Simulation summary

Crystal & Space group & Case & Theory & Remark & Result \\
\hline
Ir2MgN6 & Cmmm & - & MACE-MPA-0 (machine-learned potential) & - & cell volume per atom 11.5 Å³ per atom \\
CdAgTlS2 & P2/c & - & r2SCANh & - & calculated E_g (direct) 2.730 eV \\
GeSi5 & R32 & - & PBEsol & - & cell volume per atom 20.5 Å³ per atom \\
PdHf2O & Cmcm & lattice parameters set to Hf2PdN values & PBEsol+DMFT & - & maximum dynamically screened moment of a d shell in the paramagnetic state 0.000 μ_B; maximum short-time (τ = 0) d-shell moment 0.826 μ_B; ratio of the quasiparticle effective mass to the band mass 1.004 \\
HgCdPb2Se4 & I-42m & - & PET-OMAD-S (machine-learned potential) & doubtful: the cell is unstable against strain in DFT & elastic stiffness c11 46.46 GPa; elastic stiffness c12 41.81 GPa; elastic stiffness c13 41.22 GPa; elastic stiffness c33 53.93 GPa; elastic stiffness c44 -15.24 GPa \\
La3Ag2NiGa2Sn & Ima2 & - & MACE-MPA-0 (machine-learned potential) & - & ΔH_f -0.51 eV per atom \\
Ba2HFBr2 & P-4m2 & - & PBEsol & - & cell volume per atom 24.3 Å³ per atom \\
NiAg2Sr2O2Se2 & I4/mmm & - & r²SCAN & - & total magnetic moment per atom 0.19 Bohr magnetons per atom \\
Al6Zn2Mn & P-62c & - & r²SCAN & - & total magnetic moment per atom 0.28 Bohr magnetons per atom \\
Sr3Fe3Si2NbO14 & P321 & parallel spin alignment & PBEsol+U & - & total magnetic moment per atom 0.65 Bohr magnetons per atom \\
cobalt carbodiimide & P63/mmc & - & EV93 & - & calculated energy gap 0.00 eV \\
V2HfBaO8 & P-3m1 & - & r²SCAN & - & CBM effective mass 1.21 m_0 \\